Computed values

[mBJ] As1 Ir1 Te1 in Pca21, orthorhombic, -2.25% uniaxial strain along [010], other dimensions held: electron effective mass = 0.74 electron masses
[MN12-L] CaGeAs2O8 in C2/m: electron effective mass = 0.40 electron masses
[r2SCAN+rVV10] F3 Ge1 I1 in Cmc21, orthorhombic, at 3 GPa: volume = 18 Å³ per atom
[DFT-r2SCAN] Ba1 Fe1 O6 Sc1 Sr1 in F-43m, cubic: electron effective mass = 0.92 electron masses
[MACE-MPA-0 (machine-learned potential)] Co3 Ga1 Mn2 in P-3m1, trigonal: elastic constant C44 = 82.72 GPa, Poisson's ratio (Hill average) = 0.264, longitudinal speed of sound in a polycrystal = 6.003 km/s, transverse speed of sound in a polycrystal = 3.400 km/s, elastic Debye temperature = 493.7 K
[DFT-r2SCAN] Ge1 S7 Se3 Ti4 in P3m1, trigonal: density of states within about 0.4 eV of the Fermi level = 0.215 states/eV per atom
[DFT-PBEsol] Al1 Lu3 O1 in Pm-3m, cubic: volume = 19 Å³ per atom
[OFR2] Hf1 N1 Ti2 in Cmc21, orthorhombic (remark: doubtful: it includes the strain energy of another functional's geometry): formation energy = -1.1 eV per atom
[DFT-PBEsol] Co1 Cu1 Fe1 Ni1 in Pmm2, orthorhombic, -1.5% biaxial strain in the (001) plane: lattice constant a = 2.422 Å, lattice constant b = 7.924 Å, lattice constant c = 4.431 Å, density = 9.257 g/cm³, mean distance to the nearest neighbour = 2.418 Å, shortest distance from Cu to its first shell of neighbours = 2.421 Å
[PBEsol+D3] C12H8Br2AuN4 in P-1, at 5 GPa: calculated band gap = 0.0 eV
[GLLB-SC] As1 Mg2 P3 Pb2 in C2, monoclinic: hole mass (harmonic mean over directions) = 0.214 m_e
[DFT-r2SCAN] O6 Sc1 Sr2 Ta1 in P4/mmm, tetragonal: formation energy = -3.5 eV per atom
[DFT-r2SCAN] Cs2Te3 in Cmc21, -1% uniaxial strain along [100]: lattice constant a = 8.622 Å, lattice constant b = 12.40 Å, lattice constant c = 8.768 Å, density = 4.597 g/cm³, mean distance to the nearest neighbour = 3.222 Å, shortest distance from Cs to its first shell of neighbours = 3.845 Å
[DFT-r2SCAN] C4 Cr1 Nb2 Ta1 in C2/m, monoclinic (remark: doubtful: it includes the strain energy of another functional's geometry): formation energy = -0.5 eV per atom
[HSE06+D3] H1 S2 V1 in R3m, rhombohedral, +3% uniaxial strain along [1-100], other dimensions held: mean distance to the nearest neighbour = 2.080 Å, shortest distance from V to its first shell of neighbours = 1.796 Å, longest distance from V to its first shell of neighbours = 1.840 Å
[optB88-vdW] Rb4IrS4 in C2/m (remark: not the ground state): magnetic moment = 0.3 μB per atom
[MACE-MPA-0 (machine-learned potential)] Hf1 N4 Sc3 in Cmmm, orthorhombic: lowest optical phonon at the zone centre (negative if imaginary) = 143.2 cm⁻¹
[SOGGA] Se4 Sn1 Ta2 in Imm2, orthorhombic: density of states within about 0.2 eV of the Fermi level = 0.287 states/eV per atom
[DFT-r2SCAN] Ir3 Sc4 in R-3m, rhombohedral, -1% uniaxial strain along [11-20]: lattice constant c = 22.17 Å, density = 9.682 g/cm³, mean distance to the nearest neighbour = 2.739 Å, shortest distance from Ir to its first shell of neighbours = 2.724 Å, longest distance from Ir to its first shell of neighbours = 2.811 Å, mean transverse strain = 0.362 %
[DFT-PBEsol] Al3 Hf2 Mn4 in P-3m1, trigonal, spins ferromagnetic: magnetic moment = 0.3 μB per atom
[MACE-MPA-0 (machine-learned potential)] Cu7 O12 Sr1 in Im-3, cubic: longitudinal speed of sound in a polycrystal = 6.159 km/s, transverse speed of sound in a polycrystal = 3.023 km/s, elastic Debye temperature = 467.4 K
[MACE-MPA-0 (machine-learned potential)] Al2 O6 Pb1 Zr1 in R32, rhombohedral: volume = 11 Å³ per atom
[DFT-HSE06] La3YLu2O9 in P3m1, +0.5% uniaxial strain along [0001]: volume = 15 Å³ per atom
[DFT-PBEsol] C1 Ru1 Zr6 in P-1, triclinic (remark: without LO-TO splitting): highest zone-center phonon = 634 cm⁻¹
[vdW-DF2] Se4 Sn1 Ti1 in P-42c, tetragonal: reflectance at 589 nm = 35.03 %, refractive index at 589 nm = 3.502, extinction coefficient at 589 nm = 1.138, refractive index at 193 nm = 1.412, extinction coefficient at 193 nm = 1.258
[SevenNet-0 (machine-learned potential)] Mn1 Pt2 Sc1 in P4/mmm, tetragonal: shear modulus (Hill average) = 25.25 GPa, Young's modulus (Hill average) = 71.85 GPa, elastic constant C11 = 186.4 GPa, elastic constant C12 = 111.9 GPa, elastic constant C13 = 157.1 GPa, elastic constant C33 = 238.4 GPa
[DFT-r2SCAN] Al4 Pd2 Sc3 in P-6, hexagonal: formation energy = -0.8 eV per atom
[DFT (LDA)] Ag1 Cu3 Pb2 S4 Se2 in P1, triclinic (remark: doubtful: it includes the strain energy of another functional's geometry): formation energy = -0.2 eV per atom
[PBEsol+D3] C8H14O4 in P1, at 2 GPa (remark: doubtful): hole mass (harmonic mean over directions) = 3.098 m_e
[DFT-r2SCAN] Ir5 Pd1 in P4/mmm, tetragonal: density of states within about 0.2 eV of the Fermi level = 1.038 states/eV per atom
[DFT-r2SCAN] O1 Pt1 Te1 in P4/nmm, tetragonal, on the lattice of NiTeO: density of states within about 0.4 eV of the Fermi level = 0.442 states/eV per atom
[DD-r2SCANH] Ba2ZrTiO6 in P4/mmm: onset of strong absorption (10 per μm) = 4.753 eV, reflectance at 589 nm = 13.59 %, refractive index at 589 nm = 2.168, extinction coefficient at 589 nm = 0.000, refractive index at 193 nm = 2.059, extinction coefficient at 193 nm = 0.699